Formula & Space group & System & lab value & Functional & Remark & Result \\
\hline
YAG (Y3Al5O12) & #230 & bismuth incorporated on the aluminum sublattice, on the 16a site with 6 O neighbours at a mean 1.92 Å & - & DD-RSH-CAM & spin-orbit coupling matters here, and is left out; the host's gap may be too wide & (0/+2) charge transition level above the VBM 3.82 eV; (0/+2) charge transition level below the CBM 4.26 eV \\
c-Si & - & chlorine interstitial defect neighboring a substitutional arsenic atom, net spin 1 μB at charge +1 and 0 μB at charge 0, in a metastable form at charge 0 & - & HISS & one charge is never the lowest (negative U); this method missed its lab check & (0/+1) charge transition level above the VBM 1.08 eV; (0/+1) charge transition level below the CBM 0.34 eV \\
ordered Mg0.75Cd0.25Te & #215 & carbon incorporated on the magnesium sublattice, an ordered alloy & - & DFT-HSE06 & spin-orbit coupling matters here, and is left out; the host's gap may be too narrow & (−2/−1) charge transition level above the VBM 2.36 eV; (−2/−1) charge transition level below the CBM 0.40 eV \\
ordered Hf0.5Zr0.5O2 & #4 & manganese incorporated on the zirconium sublattice, an ordered alloy & - & DFT-HSE06 & less sure for a partly filled d or f shell; a charge may not be stable; the carriers may be the host's own; the host's gap may be too narrow; this method missed its lab check & (+1/+2) charge transition level above the VBM 0.27 eV; (+1/+2) charge transition level below the CBM 5.47 eV \\
MgO & #225 & titanium incorporated on the magnesium sublattice neighboring scandium incorporated on the magnesium sublattice, in its lowest form at each charge & - & DFT-HSE06 & not checked against measurements & (0/+1) charge transition level above the VBM 5.67 eV; shift per unit pressure of the (+1/0) defect level measured from the valence band edge, ET − EV 7 meV/GPa; pressure coefficient of the (+1/0) transition level relative to the conduction band, as depth below the CBM 58 meV/GPa \\
hexagonal GeO2 & - & missing germanium atom neighboring hafnium incorporated on the germanium sublattice, in its lowest form at each charge & - & DFT-r2SCAN & not checked against measurements & (−1/0) charge transition level above the VBM 2.02 eV \\
α-Al2O3 & - & gold incorporated on the aluminum sublattice, net spin 0 μB at charge +2 and 1 μB at charge +1 & - & HISS & this method missed its lab check & (+1/+2) charge transition level above the VBM 2.30 eV; (+1/+2) charge transition level below the CBM 7.14 eV \\
4H-SiC & #186 & scandium incorporated on the silicon sublattice neighboring gallium incorporated on the silicon sublattice, in its lowest form at each charge & - & HSEsol & the pair may not be bound; its two charges lie on unlike sites or axes; not checked against measurements & (−2/−1) charge transition level above the VBM 1.23 eV; shift per unit pressure of the (-1/-2) defect level measured from the valence band edge, ET − EV 7 meV/GPa; pressure coefficient of the (-1/-2) transition level relative to the conduction band, as depth below the CBM -5 meV/GPa \\
zinc-blende CdTe & - & silver incorporated on the cadmium sublattice, net spin 1 μB at charge 0 and 0 μB at charge -1 & CdTe (F-43m): defect level above the valence band 0.107 eV (for Ag, acceptor, substitutional on Cd site), defect level above the valence band 108 meV, or 0.108 eV (for Ag, acceptor) & HISS & this method missed its lab check & (−1/0) charge transition level above the VBM 0.17 eV; (−1/0) charge transition level below the CBM 1.68 eV \\
alpha-quartz SiO2 & - & arsenic incorporated on the silicon sublattice neighboring aluminum incorporated on the silicon sublattice, net spin 1 μB at charge +1 and 0 μB at charge 0 & - & DFT-HSE06 & - & (0/+1) charge transition level above the VBM 0.45 eV; (0/+1) charge transition level below the CBM 7.38 eV \\
2H-WS2 & - & vanadium incorporated on the tungsten sublattice & - & DFT-HSE06 & less sure for a partly filled d or f shell; this method missed its lab check & (−1/0) charge transition level above the VBM 0.16 eV \\
InGaZnO4 & P2/m & N on O's site next to interstitial H, with its cations ordered, on the O site with 2 Ga + 2 Zn neighbours at a mean 2.03 Å, net spin 1 μB at charge +1 and 0 μB at charge 0, in a metastable form at charge 0 & - & DD-r2SCAN & one charge is never the lowest (negative U); the pair isn't bound at some charges & (0/+1) charge transition level above the VBM 2.11 eV; (0/+1) charge transition level below the CBM 1.97 eV \\
B-Ta2O5 & #15 & ruthenium interstitial defect & - & DFT-HSE06 & not converged with the cell's size; a lower state may be missing; less sure for a partly filled d or f shell; a charge may not be stable; an unsure finite-size correction; the carriers may be the host's own; the host's gap is unsure; this method missed its lab check & (+5/+6) charge transition level above the VBM 0.02 eV \\
HfO2 & #29 & strontium incorporated on the hafnium sublattice, net spin 2 μB at charge +2 and 1 μB at charge +1, in a metastable form at charge +1 & - & DFT-HSE06 & the same atoms are lower as another defect; the host itself traps this carrier about as well & (+1/+2) charge transition level above the VBM 0.61 eV; (+1/+2) charge transition level below the CBM 5.47 eV \\
wurtzite GaN & #186 & manganese incorporated on the gallium sublattice neighboring germanium incorporated on the gallium sublattice, in its lowest form at each charge & - & DFT-HSE06 & the pair may not be bound; not checked against measurements & (+1/+2) charge transition level above the VBM 0.47 eV; shift per unit pressure of the (+2/+1) defect level measured from the valence band edge, ET − EV 5 meV/GPa; pressure coefficient of the (+2/+1) transition level relative to the conduction band, as depth below the CBM 33 meV/GPa \\
sphalerite ZnSe & - & tin incorporated on the zinc sublattice, net spin 0 μB at charge +2 and 1 μB at charge +1 & - & DFT-r2SCAN & this method missed its lab check & (+1/+2) charge transition level above the VBM 0.78 eV; (+1/+2) charge transition level below the CBM 1.10 eV \\
GaAl7N8 & Cm & Ir on Al's site, an ordered alloy, on the 4b site with 4 N neighbours at a mean 1.89 Å & - & DD-RSH-CAM & spin-orbit coupling matters here, and is left out; less sure for a partly filled d or f shell & (+1/+2) charge transition level above the VBM 1.95 eV; (+1/+2) charge transition level below the CBM 4.04 eV; (0/+1) charge transition level above the VBM 2.61 eV; (0/+1) charge transition level below the CBM 3.38 eV; (−1/0) charge transition level above the VBM 3.56 eV; (−1/0) charge transition level below the CBM 2.43 eV \\